First-principles data

| Compound | System | Method | Remark | Result | lab value |
|---|---|---|---|---|---|
| YSi on a ZnS(110) substrate | - | r2SCAN with HSE06 band edges | this method failed a lab check: a barrier's change between two contacts on one III–V crystal; this method failed a lab check: a barrier's change between two nitrides or other such compounds on Si or Ge | electron barrier 1.22 eV; hole barrier 2.14 eV | - |
| VSi₂ on an InGaAs₂(001) substrate | - | r2SCAN with HSE06 band edges | this method failed a lab check: a barrier's change between two contacts on one III–V crystal; this method failed a lab check: a barrier's change between two nitrides or other such compounds on Si or Ge | electron barrier -0.04 eV; hole barrier 0.56 eV | - |
| Pnma NiGe(001) on I4/mmm Ba4Sb2O(001) | - | r2SCAN+rVV10 with HSE06 band edges | this method failed a lab check: a barrier's change between two metals on one substrate | electron barrier 0.58 eV; hole barrier 0.38 eV | - |
| Ge(111)/NiGe(101) heterointerface with S atoms occupying Ge sites | areal density 1.79 × 10¹⁴ cm⁻² | hybrid DFT (HSE06) | an idealized interface; the same calculation in r2SCAN failed its lab check | electron barrier 0.36 eV; hole barrier 0.39 eV | - |
| Mo3P on F-terminated diamond(001) | - | r2SCAN with HSE06 band edges | this method failed its lab check | electron barrier 1.24 eV; hole barrier 4.06 eV | - |
| Hf₃Rh₅ on a BeTe(110) substrate | - | r2SCAN with HSE06 band edges | this method failed its lab check | electron barrier 1.56 eV; hole barrier 0.85 eV | - |
| amorphous Zn0.8Al0.2O1.1 on GaSb | - | r2SCAN with hybrid band edges | a learned potential made the glass; this method failed its lab check | electron barrier 0.014 eV; hole barrier 3.392 eV | - |
| Bi on a GaAs(001) substrate | - | r2SCAN with HSE06 band edges | this method failed a lab check: a barrier's change between two contacts on one III–V crystal; this method failed a lab check: a barrier's change between two nitrides or other such compounds on Si or Ge | electron barrier 0.57 eV; hole barrier 0.66 eV | Bi on GaAs: Schottky barrier for electrons 0.9 eV (300 K, n-type, highest reported value), Schottky barrier for holes 0.61 eV (p-type, I-V) |
| LaIr5 on ZnO(10-10) | - | r2SCAN with HSE06 band edges | this method failed its lab check | electron barrier -0.13 eV; hole barrier 2.63 eV | - |
| interface between RuAl(110) and YF₃(001) | - | r2SCAN+rVV10 with HSE06 band edges | - | electron barrier 4.16 eV | - |
| Tm₀.₇Al₀.₃O₁.₂₉N₀.₁₄/GaN insulator-semiconductor interface | - | r2SCAN with hybrid band edges | a learned potential made the glass; this method failed a lab check: barrier for electrons; 4f levels left out | electron barrier 1.482 eV | - |
| W(110) on Sr-ended SrZrO3(101) (orthorhombic perovskite structure) | - | r2SCAN+rVV10 with HSE06 band edges | - | electron barrier 0.97 eV | - |